formula & symmetry & method & BeSe–BeS mixing energy (F$\bar{4}$3m endmembers as reference) [meV/atom] \\
\hline
Be$_{4}$SeS$_{3}$ & P$\bar{4}$3m & DFT-LDA & 11.04 \\